Simulation summary

IrCu8Ag16P7Se32(10-1) in P1, no. 1 | r²SCAN | surface energy: 0.25 J/m2
MgZn3O4 in Pmc21, (100) surface | r²SCAN | surface energy: 1.27 J/m2
In2BiSe in P-3m1, (01-11) surface | r2SCAN+rVV10 | surface energy: 0.37 J/m2
UFeZn2 in P21/m, (20-1) surface | r²SCAN | surface energy: 1.55 J/m2
TiMnPt2 intermetallic in P4/mmm, no. 123, (111) surface plane | r²SCAN | surface energy: 1.76 J/m2
yttrium hafnium nitride YHf2N3 in P63mc, no. 186, (20-21) surface plane | r²SCAN | surface energy: 2.02 J/m2
yttrium nickel copper silicide YNiCuSi2 in I-4m2, no. 119, (103) surface plane, no spin | r²SCAN | surface energy: 1.51 J/m2
zirconium oxide Zr3O2 in R-3c, no. 167, (11-23) surface plane | GGA-PBEsol | surface energy: 1.72 J/m2
ordered Cs0.25K0.75(21-31) in P63/mmc, no. 194 | r2SCAN+rVV10 | surface energy: 0.13 J/m2
ordered ZnTe0.2Se0.8(312) in I-4, no. 82 | r²SCAN | surface energy: 0.39 J/m2
cobalt nickel silicide CoNiSi2 in P21/m, no. 11, (11-1) surface plane, no spin | r²SCAN | surface energy: 2.10 J/m2
Sc16Co24Ir7As in C2/m, (110) surface | r²SCAN | surface energy: 2.09 J/m2
wolframite-type TaScO4(110) in P2/c, no. 13 | r²SCAN | surface energy: 1.36 J/m2
Y3Co2Ga9 intermetallic in Immm, no. 71, (001) surface plane | r²SCAN | surface energy: 1.15 J/m2
sodium lead sulfide Na2Pb3S4 in R-3m, no. 166, (10-14) surface plane | r2SCAN+rVV10 | surface energy: 0.44 J/m2
Ga4HgSb4Te(010) in Cm, no. 8 | r2SCAN+rVV10 | surface energy: 0.59 J/m2
Cr4Al3ScMg4S16(001) in P2/m, no. 10 | r²SCAN (remark: may be polar) | surface energy: 0.87 J/m2
vanadium gallium carbide V5Ga2C3 in R-3m, no. 166, (10-11) surface plane | r²SCAN | surface energy: 2.32 J/m2
Zr3FeN in Cmcm, (023) surface | r²SCAN | surface energy: 1.97 J/m2
Co7Al intermetallic in Fm-3m, no. 225, (331) surface plane | r²SCAN | surface energy: 2.58 J/m2
gadolinium zirconium nitride Gd2ZrN3 in P-3m1, no. 164, (10-12) surface plane | r²SCAN | surface energy: 1.19 J/m2
HoSbO4(001) in P-1, no. 2 | r²SCAN | surface energy: 1.24 J/m2
TiW7 intermetallic in P4/mmm, no. 123, (100) surface plane | r²SCAN | surface energy: 3.38 J/m2
Cr3CN in Cmcm, (130) surface | r²SCAN | surface energy: 1.77 J/m2